Calculated properties

LiEuCu2Ge2 in P-3m1
functional: r²SCAN
density ρ: 6.88 g/cm^3
energy above the lowest-energy combination of other phases: 18 meV/atom
E_coh: 3.65 eV/atom
DOS at E_F: 0.51 per eV per atom

Tb(SeO3)Cl in Pnma
functional: r2SCAN+rVV10
density ρ: 4.87 g/cm^3
energy above the lowest-energy combination of other phases: -45 meV/atom

Ga₂PdY in Cmcm
functional: r2SCAN+rVV10
density ρ: 7.67 g/cm^3
energy above the lowest-energy combination of other phases: -26 meV/atom
E_coh: 4.58 eV/atom
DOS at E_F: 0.37 per eV per atom

BZr₁₆ in P-3m1, without spin polarization
functional: r²SCAN
density ρ: 6.31 g/cm^3
E_coh: 5.75 eV/atom
DOS at E_F: 0.676 per eV per atom

CrLi₄O₆Pd in C2
functional: r2SCAN+rVV10
density ρ: 4.54 g/cm^3
energy above the lowest-energy combination of other phases: 37 meV/atom
E_coh: 4.52 eV/atom

Y2Ag2Zn in Immm, no spin
functional: r²SCAN
density ρ: 6.78 g/cm^3
E_coh: 3.36 eV/atom
DOS at E_F: 0.919 per eV per atom

Ir₃Mg₃Si₈ in F-43m
functional: r²SCAN
density ρ: 6.39 g/cm^3
energy above the lowest-energy combination of other phases: 3 meV/atom
E_coh: 5.04 eV/atom
DOS at E_F: 0.41 per eV per atom

InTi3N2 in P63/mmc
functional: r²SCAN
density ρ: 6.25 g/cm^3
energy above the lowest-energy combination of other phases: 19 meV/atom
E_coh: 5.78 eV/atom
DOS at E_F: 0.54 per eV per atom

MgO₃Sb in R3
functional: r²SCAN
density ρ: 5.50 g/cm^3
energy above the lowest-energy combination of other phases: 162 meV/atom
E_coh: 4.52 eV/atom

Pd6Ag3Ge in P21/m
functional: r²SCAN
density ρ: 10.95 g/cm^3
energy above the lowest-energy combination of other phases: 19 meV/atom
E_coh: 3.90 eV/atom
DOS at E_F: 0.38 per eV per atom

La2InSi2 in Pbam
functional: r2SCAN+rVV10
density ρ: 5.89 g/cm^3
energy above the lowest-energy combination of other phases: -18 meV/atom
E_coh: 4.93 eV/atom
DOS at E_F: 0.35 per eV per atom

Al₄CuInS₈ in R3m
functional: r²SCAN
density ρ: 3.48 g/cm^3
energy above the lowest-energy combination of other phases: 29 meV/atom
E_coh: 4.22 eV/atom

NiPt15Se16 in Fmmm
functional: r²SCAN
density ρ: 10.28 g/cm^3
energy above the lowest-energy combination of other phases: 26 meV/atom
E_coh: 4.44 eV/atom

AuCu3-type In₃Sc
functional: LDA
density ρ: 7.63 g/cm^3
energy above the lowest-energy combination of other phases: -28 meV/atom
DOS at E_F: 0.52 per eV per atom

AsCuIn₂S₂ in I-4m2
functional: r²SCAN
density ρ: 5.08 g/cm^3
energy above the lowest-energy combination of other phases: 34 meV/atom
E_coh: 3.43 eV/atom

BiSe₂Tl in R-3m
functional: r²SCAN
density ρ: 7.86 g/cm^3
energy above the lowest-energy combination of other phases: -49 meV/atom
E_coh: 2.86 eV/atom

As₁₆CMg₈Sn₇ in I-4
functional: HSEsol
density ρ: 4.52 g/cm^3
energy above the lowest-energy combination of other phases: 112 meV/atom

Y6In3O2 in I4/mmm
functional: r²SCAN
density ρ: 5.58 g/cm^3
energy above the lowest-energy combination of other phases: 88 meV/atom
E_coh: 4.91 eV/atom
DOS at E_F: 0.41 per eV per atom

Ca₈CdCo₇La₈Nb₈O₄₈ in P1
functional: r2SCAN+U
density ρ: 5.74 g/cm^3
energy above the lowest-energy combination of other phases: 4 meV/atom

SnMoO2 in P3m1
functional: rev-vdW-DF2
density ρ: 7.57 g/cm^3
energy above the lowest-energy combination of other phases: 305 meV/atom
DOS at E_F: 0.45 per eV per atom

CaSb₂Zn₂ in P-3m1
functional: r2SCAN+rVV10
density ρ: 5.49 g/cm^3
energy above the lowest-energy combination of other phases: -39 meV/atom
E_coh: 2.79 eV/atom

LiO₄₈Sr₇W₁₆ in P1
functional: r2SCAN+U
density ρ: 7.00 g/cm^3
energy above the lowest-energy combination of other phases: 89 meV/atom

CaO₃ in Aea2
functional: r²SCAN
density ρ: 3.03 g/cm^3
energy above the lowest-energy combination of other phases: 90 meV/atom
E_coh: 4.17 eV/atom

pyrite-type OsTe₂
functional: r²SCAN
density ρ: 11.07 g/cm^3
energy above the lowest-energy combination of other phases: 15 meV/atom
E_coh: 4.35 eV/atom
DOS at E_F: 0.02 per eV per atom